Simulation summary

HgZn2S3 (P63mc) | Stillinger-Weber (force field) | atomic volume 21 Å3/atom
PdSbAs (Pmn21), -0.8% biaxial strain in the (001) plane | r2SCAN-L | atomic volume 21 Å3/atom
LuTeH (P-6m2) | r2SCAN meta-GGA | atomic volume 18 Å3/atom
TiCuAl4 (P3m1) | MS-B86bl | atomic volume 16 Å3/atom
BaPdZn2Si (I4mm) | SCAN+rVV10 | atomic volume 20 Å3/atom
Ga2Al2AsSb3 (P3m1), ε_biax = -2% in the (11-20) plane | HSE06 hybrid DFT | atomic volume 27 Å3/atom
La2CoRh2Ni (C2/m), +1.6% strain applied along the [010] axis | HSE06 hybrid DFT | atomic volume 17 Å3/atom
V7Cr (I4/mmm), ε_biax = +3% in the (001) plane | r2SCAN meta-GGA | atomic volume 13 Å3/atom